According to r2SCAN, an In atom (bonded to 5 O; to 6 O without the defect; 3.76 Å from the defect) at an O vacancy holding one H (charge -1; as H on metal; the missing O was bonded to 3 In and 1 Ga; nearest metals In at 2.1 Å, In at 2.3 Å, Ga at 2.4 Å, In at 2.6 Å and Ga at 3.7 Å) in amorphous InGaZnO4 (remark: such values missed their lab check, which had only other elements; a learned potential made the glass; metals trap two of the electrons, and in HSE06 such forms are almost never as stable as charge +1) has a nuclear quadrupole interaction constant C_Q(¹¹⁵In) of 137 MHz and an asymmetry parameter η of the electric field gradient tensor of 0.23. At the CCSD(T)//ωB97X-D3(BJ) level, the gas-phase ion-pair formation e⁻ + BCl2(SMe) → BCl2⁺ + SMe⁻ + e⁻ (remark: not checked against measurements) shows a thermochemical threshold at 0 K of 9.97 eV. According to PBEsol, the [1-11]-oriented step edge on the (110) face of Ta (Im-3m, No. 229) (vicinal (4 3 -1), 9.4 Å terraces, step height 1 ML, no reconstruction, Ta site with CN = 8 for r$_{cut}$ = 3.41 Å) has an atomic shift from the bulk-truncated position perpendicular to the vicinal plane (positive toward the vacuum) of -0.21 Å, a mean signed deviation of bond lengths from their bulk values of -3.2 % and a centre of the occupied d band (ε$_{d}$ − E$_{F}$) of -1.52 eV. At the ωB97X-D3(BJ) level, gaseous CoHCp(OH)(CO) shows a μ of 3.26 D.